With DFT-HSE06, we obtain for a Ga dangling bond back-bonded to three N atoms near the Al2O3/Al0.25Ga0.75N(0001) interface (0.9 Å into the Al0.25Ga0.75N from interface 1, the Ga face, (0001), of Al0.25Ga0.75N against Al2O3, total charge 0, reaction: among the atoms of Ga-F + H2O, a step that breaks Ga-F, O-Al, Al-F and O-H and forms O-H, Al-O and Al-F) (remark: one path at one site in one model; a more direct path may be much lower; not checked against measurements) an energy of the transition state relative to the neutral passivated site alone and H2O in the gas of 1.55 eV. With DFT-HSE06, we obtain for a near-interface Si dangling bond with three Si back-bonds at Al2O3/Si(001) (0.5 Å into the Si from interface 2, the lower (001) face of Si against Al2O3, total charge 0, reaction: among the atoms of Si-Cl + H2O, a step that breaks Si-Cl, Al-O and O-H and forms Si-O, Al-Cl and O-H) (remark: one path at one site in one model; a more direct path may be much lower; more than one step, with one saddle converged; not checked against measurements) an energy of the transition state relative to the neutral passivated site alone and H2O in the gas of 0.88 eV. Calculations on a Ga dangling bond with two As and one O back-bond near the Al2O3/cation-terminated In0.5Ga0.5As(001) interface (0.5 Å into the In0.5Ga0.5As from interface 2, the lower cation-terminated (001) face of In0.5Ga0.5As against Al2O3, total charge 0, reaction: Ga-F + H2O → Ga-OH + HF) with r²SCAN+rVV10 (remark: one path at one site in one model; an end point may not be fully relaxed; more than one step, with one saddle converged; not checked against measurements) yield an energy of the transition state relative to the neutral passivated site alone and H2O in the gas of 0.39 eV.